DFT results

[PET-MAD-S 1.6 (machine-learned potential)] Au4Se4Br3F (P1, no. 1): ΔEf = -0.33 eV per atom
[DFT-LDA] CsSrAs (P4/nmm): ΔEf = -1.00 eV per atom
[DFT (PBEsol)] In2MgO4 (R3m, no. 160): ΔEf = -1.93 eV per atom
[DFT (PBEsol)] In5P4As (Imm2): ΔEf = -0.20 eV per atom
[MACE-MPA-0 (machine-learned potential)] Ca2SeH2 (P-3m1, no. 164): ΔEf = -1.16 eV per atom
[HSE06 hybrid DFT] Ba3Sc4O9 (R-3m): ΔEf = -3.37 eV per atom
[r2SCAN+rVV10+SOC] Pb2BeMgAs4 (I-4, no. 82): ΔEf = -0.14 eV per atom
[DFT-LDA] Sr3Bi2 (R-3) (remark: doubtful: it includes the strain energy of another functional's geometry): ΔEf = -0.97 eV per atom
[PET-OMat-S (machine-learned potential)] MoTa7 (Cmmm, no. 65): ΔEf = -0.04 eV per atom
[OFR2] SrO4 (C2/c) (remark: doubtful: it includes the strain energy of another functional's geometry): ΔEf = -1.14 eV per atom
[WC] Cu2AgNi (I-4m2, no. 119): ΔEf = 0.13 eV per atom
[HSE06 hybrid DFT] Sr2Rh3Al (R-3m) (remark: doubtful: it includes the strain energy of another functional's geometry): ΔEf = -0.57 eV per atom
[BEEF-vdW] TiNbCuAl5 (P4/mmm): ΔEf = -0.27 eV per atom
[PET-OMAD-S (machine-learned potential)] TaZr5C2N4 (P-6m2, no. 187): ΔEf = -1.44 eV per atom
[WC] PbIn2BaCl6 (R3, no. 146) (remark: doubtful: it includes the strain energy of another functional's geometry): ΔEf = -1.39 eV per atom
[DFT (PBEsol)] Al2KF7 (Cmmm, no. 65): ΔEf = -3.31 eV per atom